r2SCAN+D4 predicts that BiBrCa₄Te₂ (space group I4/mmm) has a mean atomic volume of 32 Å³/atom.
MACE-MPA-0 (machine-learned potential) gives CrTa₃ (space group Immm) (remark: without LO-TO splitting) a highest phonon wavenumber at q = 0 (without LO–TO splitting) of 230 cm-1.
AK13 gives Be₂HgS₄Zn (space group P4̄2m) a calculated direct band gap of 2.747 eV.
GGA-PBEsol predicts that Al₂BGaN₄ (space group Pm) has a frequency of the lowest Γ-point optical mode (negative values denote imaginary frequencies) of 189.8 cm-1, a mean high-frequency relative permittivity of 5.101 and an isotropically averaged refractive index n(λ → ∞) of 2.259.
r2SCAN+D3(BJ)-ATM predicts that Mg3ZnO4 (space group Pm) has a calculated direct band gap of 3.220 eV.
HSE predicts that AlHf₄N₂Te (space group P6̄m2) has a calculated bandgap of 0.0 eV.
HISS predicts that Hg₃MgSeTe₃ (space group R3m) has a mean atomic volume of 33 Å³/atom.
HSE predicts that CdO₆TeZn₂ (space group R3) (remark: doubtful) has a hole effective mass (harmonic mean over directions) of 1.960 m₀.
HSE gives AsBi₂PY₄ (space group P2/m) a calculated bandgap of 0.0 eV.
PET-MAD-S 1.6 (machine-learned potential) gives HfN₂Zn (space group P3m1) a mean atomic volume of 12 Å³/atom.
GGA-PBEsol gives BeCd₃SeTe₃ (space group Amm2) a formation energy per atom of -0.4 eV/atom.
SevenNet-0 (machine-learned potential) gives AlCHf₂ (space group R3m) a G_Hill of 50.13 GPa, a Hill-averaged Young's modulus of 133.2 GPa, a C11 of 205.7 GPa, a C12 of 83.64 GPa, a C13 of 98.06 GPa and a C33 of 191.0 GPa.
r2SCAN+SOC gives Ta3Pd2 (space group I4/mmm) (-2% biaxial strain in the (001) plane) a calculated bandgap of 0.0 eV.
HSE predicts that BaPt₂Zn₄ (space group I4/mmm) has an average DOS within approximately ±0.2 eV of the Fermi level of 0.370 states/eV per atom, a G_Hill of 39.82 GPa, a Hill-averaged Young's modulus of 105.2 GPa, a C11 of 153.7 GPa, a C12 of 90.33 GPa and a C13 of 38.76 GPa.
vdW-DF-cx predicts that AgBaScTe₃ (space group Cmcm) (remark: doubtful: it includes the strain energy of another functional's geometry) has a formation energy per atom of -1.2 eV/atom.
PET-OMat-S (machine-learned potential) predicts that CrHf₂N₃ (space group Immm) has a formation energy per atom of -1.3 eV/atom.
HSE predicts that LiScPtSi (space group F-43m) (+2% biaxial strain in the (001) plane) has a calculated direct band gap of 1.973 eV.
DFT-LDA predicts that PdPtAgAl (space group I4/mmm) (on the lattice of PdPtAgGa) has an average DOS within approximately ±0.2 eV of the Fermi level of 0.282 states/eV per atom.
HSE gives AlO₃Sc (space group Pmn2₁) (lattice fixed to that of GaAlO₃) a mean nearest-neighbour distance of 1.762 Å and a ⟨dNN⟩ (Sc site, 4-fold coordination) of 1.949 Å.
r2SCAN-L predicts that MoN₂Zr (space group P6̄) has a formation energy per atom of -1.2 eV/atom.
DFT-LDA predicts that NbTiZn (space group Imm2) (remark: doubtful: it includes the strain energy of another functional's geometry) has a formation energy per atom of -0.1 eV/atom.
PBEsol+U predicts that LaMoO₄ (space group C2/c) has a net magnetization of 0.2 μ_B/atom.
HSE06+BSE gives RbMgInCl6 (space group P312) (on the lattice of RbMgBiCl6) an EB of the lowest-lying direct exciton of 1.765 eV, a spectral position of the lowest-energy bright exciton of 3.736 eV and a n(589 nm) with excitonic effects of 1.785.
GGA-PBEsol predicts that Pd₂Si (space group R3̄m) has a frequency of the lowest Γ-point optical mode (negative values denote imaginary frequencies) of 119.0 cm-1, a 300 K lattice-scattering resistivity in the basal plane of 6.399 micro-ohm cm, a phonon-induced electrical resistivity in the c direction at 300 K of 8.157 micro-ohm cm, an e-ph coupling constant of 0.202 and an electron mean free path λ (300 K) of 19.22 nm. In experiments on Pd2Si (P-62m), the resistivity is 18.91 μΩ cm (single crystal, in the basal plane, 293 K) and the resistivity is 13.73 μΩ cm (single crystal, along c, 293 K).